1. VSnS3Te [P3m1, #156], neutral S vacancy (site 1 of 3), 24-site supercell: r2SCAN+D3(BJ) (remark: doubtful: the cell, or its vacuum, may be too small for this result) electronic density of states near the Fermi level (within about 0.4 eV) 0.325 states/eV per atom, spin polarisation of the electronic states near the Fermi level 21.50 %, M_tot per cell 3.988 Bohr magnetons, maximum spin magnetic moment on a single atom 1.682 Bohr magnetons
2. Ga2Al2N3As [Cm, #8], neutral As-on-Ga antisite (site 3 of 4), 32-site supercell: vdW-DF2 electronic density of states near the Fermi level (within about 0.4 eV) 0.066 states/eV per atom
3. YAgCuIn [F-43m, #216], neutral Cu-on-Ag antisite, 32-site supercell: LDA electronic density of states near the Fermi level (within about 0.4 eV) 0.378 states/eV per atom
4. Ta3MoN2 [P3m1, #156], substitutional P impurity at the N site (next to 6 Ta), sublattice concentration 1/8: PBEsol electronic density of states near the Fermi level (within about 0.4 eV) 0.544 states/eV per atom
5. Y4AlS3 [Cmmm]: HSE06 electronic density of states near the Fermi level (within about 0.4 eV) 0.298 states/eV per atom
6. TiNiCuZn [F-43m, #216], substitutional Zr impurity at the Ti site, sublattice concentration 1/8: rev-vdW-DF2 electronic density of states near the Fermi level (within about 0.4 eV) 0.713 states/eV per atom
7. Ag9Cu3Sn4 [Pm, #6], substitutional Ge impurity at the Sn site (site 4 of 4), sublattice concentration 1/8: r2SCAN+SOC electronic density of states near the Fermi level (within about 0.4 eV) 0.279 states/eV per atom
8. ordered Zr0.5Ti0.5PtSi [Pmc2_1, #26]: HSE06 (remark: doubtful: the average over energy may be far from the value at the Fermi level itself, and can even change the other way) electronic density of states near the Fermi level (within about 0.4 eV) 0.179 states/eV per atom
9. VSiSb [P4/nmm, #129], substitutional Mo impurity at the vanadium site, sublattice concentration 1/8: r2SCAN electronic density of states near the Fermi level (within about 0.4 eV) 0.243 states/eV per atom
10. CrAl7 [Fm-3m, #225], neutral Al-on-Cr antisite, 32-site supercell: r2SCAN electronic density of states near the Fermi level (within about 0.4 eV) 0.374 states/eV per atom, spin polarisation of the electronic states near the Fermi level -2.09 %, M_tot per cell 10.72 Bohr magnetons, maximum spin magnetic moment on a single atom 3.324 Bohr magnetons
11. La3Ni2N3SbP [Cmcm, #63]: HSE03 electronic density of states near the Fermi level (within about 0.4 eV) 0.245 states/eV per atom, energy of mixing ΔE_mix (reference states: La3Ni2N3P2 and La3Ni2N3Sb2, both in space group I4/mmm) 15.90 meV per atom
12. MoB3 [R-3m], C substituting for B, 1 in 24: HSE06 electronic density of states near the Fermi level (within about 0.4 eV) 0.112 states/eV per atom
13. Ti2AgAl3 [P3m1, #156], neutral Ti-on-Ag antisite, 24-site supercell: BEEF-vdW electronic density of states near the Fermi level (within about 0.4 eV) 0.817 states/eV per atom
14. Ti2ZnN [P6_3/mmc, #194], substitutional S impurity at the N site, sublattice concentration 1/8: r2SCAN+SOC electronic density of states near the Fermi level (within about 0.4 eV) 0.523 states/eV per atom
15. Ta2VMoC2 [P3m1], W substituting for V, 1 in 4: PBEsol electronic density of states near the Fermi level (within about 0.4 eV) 0.415 states/eV per atom
16. ordered Hf0.5Ti0.5N [P-3m1, #164]: LDA electronic density of states near the Fermi level (within about 0.4 eV) 0.357 states/eV per atom
17. Ca4AgAu2Bi [R-3m, #166]: HSE06 electronic density of states near the Fermi level (within about 0.4 eV) 0.362 states/eV per atom, isotropic shear modulus μ (Hill approximation) 16.64 GPa, Young's modulus (Voigt–Reuss–Hill average) 43.44 GPa, single-crystal elastic constant C11 68.21 GPa, single-crystal elastic constant C12 37.82 GPa, single-crystal elastic constant C13 23.80 GPa
18. SrFeCr2O8 [P-3], Cl substituting for O (1-fold site), 1 in 24: PBEsol (remark: doubtful) electronic density of states near the Fermi level (within about 0.4 eV) 0.254 states/eV per atom, spin polarisation of the electronic states near the Fermi level -96.06 %, M_tot per cell 11 Bohr magnetons, maximum spin magnetic moment on a single atom 3.350 Bohr magnetons
19. Sc4AsTe4 [I4/m, #87]: BEEF-vdW electronic density of states near the Fermi level (within about 0.4 eV) 0.462 states/eV per atom
20. MgSc2Au [P4/mmm, #123]: PBEsol electronic density of states near the Fermi level (within about 0.4 eV) 0.746 states/eV per atom
21. La2Pt3GaSi4 [P-4m2, #115], neutral Si vacancy (site 1 of 3), 30-site supercell: BEEF-vdW electronic density of states near the Fermi level (within about 0.4 eV) 0.402 states/eV per atom
22. ordered Ge2.5Si2.5C [P1, #1], substitutional As impurity at the Si site (site 5 of 5), sublattice concentration 1/10: HSE06 electronic density of states near the Fermi level (within about 0.4 eV) 0.141 states/eV per atom
23. SrAuF4 [I4/mcm], neutral Au interstitial, 24-atom cell: r2SCAN+SOC electronic density of states near the Fermi level (within about 0.4 eV) 0.297 states/eV per atom
24. Nb2CN [Cmc21], neutral Nb vacancy, 32-atom cell: PBEsol electronic density of states near the Fermi level (within about 0.4 eV) 0.480 states/eV per atom